DFT results

| Compound | Symmetry | Case | Functional | Remark | Result |
|---|---|---|---|---|---|
| CoPdSi (cobalt palladium silicide) | #129 | (100) slab, 3.5 Å thin film | r2SCAN+rVV10 | - | work function φ 4.7 eV |
| Ta7NbN4 (tantalum niobium nitride) | #156 | neutral Ta vacancy (V(Ta)) (site 2 of 7), 48-atom host supercell, chemical potentials taken from the elemental phases | MACE-MPA-0 (machine-learned potential) | - | energy of formation 2.7 eV |
| YHfSb (yttrium hafnium antimonide) | #129 | (100) slab, 8.5 Å thin film | optB86b-vdW | - | calculated energy gap 0.0 eV |
| intermetallic Ca2AgPdZn | #15 | - | DFT (PBEsol) | - | density of states within about 0.4 eV of the Fermi energy 0.488 states/eV per atom; ΔE_mix vs. Immm Ca2Pd2Zn and Immm Ca2Ag2Zn 4.511 meV per atom |
| W2Mo3S2Se8 | #8 | - | optB88-vdW | doubtful: it includes the strain energy of another functional's geometry | formation energy per atom -0.7 eV atom⁻¹ |
| intermetallic LaGaAl3 | #107 | (100) slab, 6.4 Å thin film | DFT-LDA | - | density of states within about 0.2 eV of the Fermi energy 0.350 states/eV per atom |
| MgZn6Se5Te2 | #160 | Au at the Zn position (Au(Zn)) (site 2 of 6), site fraction 1/18 | DFT (PBEsol) | - | ΔE_sub 1.3 eV |
| intermetallic BaRh2Sn | #194 | (10-10) slab, 7.9 Å thin film | BLYP | doubtful: it includes the strain energy of another functional's geometry | surface energy γ 1.1 J/m² |
| intermetallic ScCoCuIn | #216 | neutral Co-on-Sc antisite defect (Co(Sc)), 32-atom host supercell, chemical potentials taken from the elemental phases | r2SCAN meta-GGA | - | energy of formation 2.2 eV |
| wolframite-type NiMoO4 | - | C at the O position (C(O)) (next to 2 Mo and 1 Ni), site fraction 1/32 | r2SCAN meta-GGA | not the ground state | total spin magnetic moment of the cell 16 Bohr magnetons; largest local magnetic moment (spin contribution) 1.648 Bohr magnetons |
| K2NaCdF6 (potassium sodium cadmium fluoride) | #87 | - | r2SCAN+SOC | doubtful: the average over energy may be far from the value at the Fermi level itself, and can even change the other way | density of states within about 0.4 eV of the Fermi energy 0.537 states/eV per atom |
| intermetallic SrNi2Al9 | #191 | Cu at the Ni position (Cu(Ni)), site fraction 1/12 | HSE06 hybrid DFT | - | density of states within about 0.4 eV of the Fermi energy 0.298 states/eV per atom |